Sr3Ir7Cu2 (space group R-3m), at a pressure of 2.5 GPa; GGA-PBEsol; calculated band gap 0.0 eV
V6MoFe (space group P4/mmm), (001) in-plane biaxial strain of +1.6%; r²SCAN; density of states within about 0.2 eV of the Fermi level 1.020 states/eV per atom; mean in-plane stress, positive in tension 5.538 GPa
In2AgSb (space group Amm2), in the In2AuSb lattice; HSE; calculated band gap 0.0 eV
oxygen (space group Cmme); PBEsol+D3; mean electron mass 0.82 m_e
Ta3FePt (space group Cmme), on the lattice of Ta3FeNi; r²SCAN; calculated band gap 0.0 eV
HfNi2Ru4Zn (space group Amm2), (001) in-plane biaxial strain of -1.5%; r²SCAN; longest distance from Hf to its first shell of neighbours 2.746 Å; strain normal to the (001) plane 1.849 %
Ti2CoNiGe2 (space group Pmc21), in the Ti2CoIrGe2 lattice; GGA-PBEsol; density of states within about 0.4 eV of the Fermi level 0.800 states/eV per atom; shear modulus (Hill average) 73.96 GPa; Young's modulus (Hill average) 188.0 GPa; Poisson's ratio (Hill average) 0.271; longitudinal speed of sound in a polycrystal 5.801 km/s; transverse speed of sound in a polycrystal 3.252 km/s
TiRuPt2Si5 (space group P3m1), +1.5% uniaxial deformation along [0001]; r²SCAN; mean transverse strain -0.533 %